According to r2SCAN+D3(BJ), C10H7As3 [P-1] has a calculated VBM–CBM gap of 1.58 eV.
At the PBEsol level, Ce2CuRuSi2 [P-4m2] shows a calculated VBM–CBM gap of 0.00 eV.
According to HSE06+D3, C4Br4S3 [P-1] (-1.5% isotropic strain within the (010) plane) has a calculated VBM–CBM gap of 2.68 eV.
According to SOGGA11-X, CuAsS [Pbcn] has a calculated VBM–CBM gap of 2.62 eV.
According to vdW-DF-C09, NbTiMoS6 [P3m1] (+2% biaxial strain in (0001), no Poisson relaxation) has a calculated VBM–CBM gap of 0.00 eV.
According to r²SCAN, RuCoSi [P4/nmm] (+3% isotropic strain within the (001) plane) has a calculated VBM–CBM gap of 0.00 eV.
According to r2SCAN0, In3BP2As2 [Cmm2] has a calculated VBM–CBM gap of 1.57 eV.
At the HSE06 level, C10HgMn2O10 [P-1] (at 3 GPa) shows a calculated VBM–CBM gap of 3.84 eV.
At the PBE0-1/3 level, In7P4As3 [R3m] shows a calculated VBM–CBM gap of 1.88 eV.
According to MN12-SX, Mg3ZnSe2Te2 [R3m] has a calculated VBM–CBM gap of 2.24 eV.
According to MVS, LiNbIrAl [F-43m] has a calculated VBM–CBM gap of 0.37 eV.
According to rVV10, Au2ClF3 [P-1] has a calculated VBM–CBM gap of 0.31 eV.
According to TASK, MgZn4S4Te [I-4m2] has a calculated VBM–CBM gap of 2.70 eV.
At the GFN1-xTB (tight binding) level, WGe4C5 [R3m] shows a calculated VBM–CBM gap of 0.00 eV.
According to HSEsol, RhPt3 [Pmmn] has a calculated VBM–CBM gap of 0.00 eV.
According to sX-LDA, Rb2AsGeH [P2_1/m] has a calculated VBM–CBM gap of 0.50 eV.